We ran r²SCAN+rVV10 on one Kr atom in densified SiO2 glass (most favorable site in one cell, center to nearest glass atom 2.77 Å before insertion, shortest contact after insertion 2.93 Å for Kr–O, no thermal motion) (remark: the glass is a bond-switching model) and found that its highest harmonic eigenfrequency of the guest with the glass immobilised is 130 cm^-1, its 2nd highest harmonic eigenfrequency of the guest with the glass immobilised is 100 cm^-1 and its 3rd highest harmonic frequency of the guest (host atoms fixed) is 60 cm^-1.
When Mo(PF3)6 adsorbate on the silicon-terminated (112) face of tetragonal-phase MoSi2 is calculated with rev-vdW-DF2, the vibrational zero-point energy change accompanying adsorption is 0.02 eV, the Bader charge on the adsorbate (net) is -0.11 e, the Δφ on adsorption at 1.65 nm² per adsorbate is 0.00 eV and the highest harmonic vibrational frequency of the adsorbate is 910 cm^-1.
We ran LAK on r²SCAN geometries on an O atom (bonded to 1 Ga and 3 Zn; 3.20 Å from the defect) at an O vacancy holding one H (charge -1; as H on metal; the missing O was bonded to 1 In and 2 Zn; nearest metals In at 1.7 Å, Zn at 1.8 Å, Zn at 1.9 Å, Zn at 2.5 Å and Zn at 3.2 Å) in a-InGaZnO4 (low density, 5.24 g/cc) (remark: such values missed their lab check; a learned potential made the glass; metals trap two of the electrons, and in HSE06 such forms are almost never as stable as charge +1) and found that its oxygen-17 quadrupolar coupling C_Q is -2.62 MHz.
When the gas-phase dissociative electron attachment e⁻ + GaEt3 → GaEt2⁻ + C2H5 is calculated with ωB97M-V//ωB97X-D3(BJ) (remark: not checked against measurements), the thermochemical threshold Eth(0 K) is 1.94 eV.
When the gas-phase dissociation NSi2H6⁺ (rearranged) → SiH3NSiH2 + H⁺ (parent molecule: disilylaminyl radical) is calculated with ωB97M-V//ωB97X-D3(BJ) (remark: not checked against measurements), the dissociation energy (T = 0 K) is 9.43 eV.
When the third intermediate in the aqueous cleavage of the Ge-Sn bond of GeF3-SnH3 (a cluster model of GeSn) by HF (3 further explicit waters, etchant at 1 mol/L, associative path; at this point: with the bond broken and a new group on the center) is calculated with ωB97M-V/SMD//B3LYP-D4, the net atomic charge of the germanium centre from intrinsic atomic orbitals is 1.97 e, the leaving Sn atom charge (IAO) is -0.02 e and the new-bond Ge–O Wiberg index is 0.49.
We ran r²SCAN + one-dimensional multiphonon theory with HSE06 coupling on a Pt dopant on a Ga site in monoclinic Ga2O3 (6-fold O-coordinated Ga site, mean distance 2.00 Å, total magnetic moment 0 μB for q = +1 and 1 μB for q = 0) (remark: from an extrapolated curve; other routes probably dominate; such values missed their lab check badly, and real capture can be far faster) and found that its direct nonradiative multiphonon electron capture cross section at room temperature, initial charge state +1 is 8.9e-20 cm².
We ran HSE06 + Boltzmann transport with a constant mean free path on CaZn11 [I41/amd] (r2SCAN structure) (remark: not checked against measurements) and found that its transverse ordinary magnetoresistance Δρ/ρ0 (three-axis mean, B × mean free path = 100 T·nm) is 3.3 %, its transverse ordinary magnetoresistance Δρ/ρ0 (three-axis mean, B × mean free path = 1000 T·nm) is 58 %, its relative resistivity change from orbital motion in a longitudinal magnetic field, averaged over three axes at Bℓ = 100 T nm is 1.7 % and its relative resistivity change from orbital motion in a longitudinal magnetic field, averaged over three axes at Bℓ = 1000 T nm is 18 %.
We ran ωB97M-V//ωB97X-D3(BJ) on an intermediate of the gas-phase ligand exchange Sc(MeCp)3 + AlH3 → ScH(MeCp)2 + AlH2(MeCp) (singlet, with both the reactant and the product bonds) (remark: not checked against measurements) and found that its 298 K enthalpy referenced to the isolated reactants is -132.3 kJ mol⁻¹.
We ran LAK on r²SCAN geometries on a Zn atom (bonded to 4 O; 3.02 Å from the defect) at an O vacancy (charge 0; the missing O was bonded to 1 In and 3 Zn; nearest metals Zn at 1.7 Å, In at 1.9 Å, Zn at 1.9 Å, Zn at 2.2 Å and Zn at 3.0 Å) in a-InZnO (In:Zn = 1:3) (remark: such values missed their lab check; a learned potential made the glass; it may ionize in a larger cell) and found that its ⁶⁷Zn quadrupole coupling constant (C_Q) is 22.0 MHz.
We ran a collision-limit estimate on ωB97M(2)//PBE0-D3(BJ) on the gas-phase reaction V(SiMe3)4 → V(SiMe3)3 + SiMe3 (remark: not checked against measurements) and found that its log10 of the upper-bound first-order rate constant (s⁻¹) in the high-pressure limit at 200 °C is -1.7, its log10 of the upper-bound first-order rate constant (s⁻¹) in the high-pressure limit at 300 °C is 1.9 and its log10 of the upper-bound first-order rate constant (s⁻¹) in the high-pressure limit at 400 °C is 4.5.
We ran r²SCAN+rVV10 on the reaction Si-O + H2 → Si-H + H-O of one molecule with one Si-O bond in amorphous SiO2 containing one OH for every six silicon atoms (simulated as Si36O75H6) (at a typical Si–O–Si linkage of 131°, breaking bond 1.62 Å, target Si bonded to 4 O, leaving O to 2 Si) (remark: this method missed its lab check on reaction energies; the glass is a bond-switching model) and found that its free energy change of the reaction at 25 °C with every gaseous species at 1 bar is 1.94 eV, its free energy change of the reaction at 400 °C with every gaseous species at 1 bar is 2.43 eV and its free energy change of the reaction at 900 °C with every gaseous species at 1 bar is 3.10 eV.